Simulation summary

Formula & Space group & Functional & Remark & Result \\
\hline
BaCaZnBi2 & Cmc21, No. 36 & PET-OMAD-S+D3(BJ) (machine-learned potential) & - & G_H 23.85 GPa; aggregate Young's modulus Y (VRH) 59.35 GPa; Poisson's ratio (Voigt–Reuss–Hill average) 0.244; polycrystalline longitudinal sound velocity 3.111 km s⁻¹; aggregate shear-wave velocity V_S 1.810 km s⁻¹; Debye temperature Θ_D from the average sound velocity 192.1 K \\
Ba3BeN2O & P4/mmm, No. 123 & SCAN & doubtful & harmonic mean of the directional hole effective masses 0.899 mₑ \\